First-principles data

orthorhombic As3BiS6 (Pmc21) was studied in PET-OMAD-S+D3(BJ) (machine-learned potential), where its frequency of the highest optical mode at Γ in the computed cell equals 349.2 cm-1. In5P3Sb2 (I-4m2) was studied in vdW-DF-C09, where its cell volume per atom equals 29.5 Å3/atom. tetragonal As5BGa2In2 (I-4m2) (+1.5% [110] uniaxial strain) was studied in LAK, where its calculated VBM–CBM gap equals 0.43 eV. Within r2SCAN, rhombohedral LuScSe2 (lutetium scandium selenide) (R3m) is found to have a product of resistivity and electron mean free path along the c direction of 52.78 10⁻¹⁶ Ω m². CsInCl2 (R-3m) was studied in mBEEF, where its calculated VBM–CBM gap equals 3.50 eV. Within PET-MAD-S 1.6 (machine-learned potential), monoclinic intermetallic Ba8Cu3Au (C2/m) is found to have a ΔEf of -0.11 eV/atom. Within HSE06, tetragonal GeVW (I4mm) is found to have a cell volume per atom of 14.3 Å3/atom. Within AM05, monoclinic intermetallic Zr2CuPdAl2 (C2/m) (remark: doubtful: a missing or small moment may come from starting with too little spin, or none) is found to have a magnetic moment per atom of 0.00 Bohr magnetons per atom. Within HSE06, ScZrN (P-6m2) (+1.5% biaxial strain in the (11-20) plane, other dimensions held) is found to have a calculated VBM–CBM gap of 0.00 eV. tetragonal intermetallic TiCr5Ga2 (P-4m2) was studied in SCAN, where its N(E) within ~0.2 eV of EF equals 0.676 states/eV per atom. Within SOGGA, cubic intermetallic Pd7Sn (Fm-3m) is found to have a ΔEf of -0.30 eV/atom. orthorhombic intermetallic Ti2WNi (Immm) was studied in HSE06, where its calculated VBM–CBM gap equals 0.00 eV. rhombohedral ordered Zr0.5Hf0.5C (R3m) was studied in CHGNet 0.3.0 (machine-learned potential), where its frequency of the lowest Γ-point optical mode (negative values denote imaginary frequencies) equals 31.61 cm-1. tetragonal intermetallic Sc4NiIr3 (I4/mmm) was studied in PET-OMat-S (machine-learned potential) (remark: without LO-TO splitting), where its highest-frequency Γ mode without LO–TO splitting equals 327 cm-1. monoclinic K3AlGa2O6 (potassium aluminum gallium oxide) (C2/m) was studied in CAM-B3LYP, where its calculated VBM–CBM gap equals 8.50 eV. orthorhombic CGe3Si2Sn2 (Amm2) was studied in LDA, where its frequency of the lowest Γ-point optical mode (negative values denote imaginary frequencies) equals 48.43 cm-1. Within PBEsol, CaMg2S3 (P-3m1) is found to have an elastic Debye temperature θD of 517.1 K. Within HSE06, tetragonal B2NP (P-4m2) is found to have a calculated VBM–CBM gap of 1.31 eV. Within r²SCAN+D3(BJ), MgSnAsSb (R3m) is found to have a calculated VBM–CBM gap of 0.46 eV. Within PBEsol, SrAl2TiO6 (R-3) is found to have a low-frequency dielectric constant of 16.9. In2C3N6 (C2/m) (+3% uniaxial strain along [100]) was studied in GW (G0W0 from r²SCAN), where its calculated VBM–CBM gap equals 2.57 eV. Within HSE06, beta-BMo (Cmcm) ((001) in-plane biaxial strain of +1.6%) is found to have a N(E) within ~0.2 eV of EF of 0.368 states/eV per atom, an average Fermi velocity of 7.145 10⁵ m/s, a strain-induced change in total energy of 10.70 meV per atom and a mean in-plane stress (negative in compression) of 10.23 GPa. rhombohedral K2NaYI6 (potassium sodium yttrium iodide) (R3) was studied in WC, where its hole conductivity effective mass (directional harmonic mean) equals 0.862 m_0. orthorhombic ordered NaMg0.5Zn0.5Sb0.75As0.25 (Fmm2) was studied in r2SCAN (remark: doubtful: the cell and its end members may not have kept one structure), where its mixing energy relative to Na2MgZnAs2 and Na2MgZnSb2 in the P-4m2 structure equals 0.283 meV per atom.